GdYBr3 [C2/m] was studied in r2SCAN+rVV10 shifted to the HSE06 gap, where its static index of refraction (electronic only) equals 2.70, its electronic part of the relative permittivity (εel) equals 7.30, its refractive index at 589 nm equals 2.60, its long-wavelength refractive-index anisotropy equals 0.211, its birefringence Δn at 589 nm equals 0.817 and its direct absorption onset at α = 1 μm⁻¹ equals 1.11 eV.